Simulation summary

Compound & Space group & System & Functional & Median energy of optical transitions [eV] & Strain energy [meV per atom] & Uniaxial stress (tension positive) [GPa] \\
\hline
InAlCl6 & C2 & +1.5% uniaxial strain along [100], other dimensions held & rev-vdW-DF2 & 8.853 & 0.518 & 0.766 \\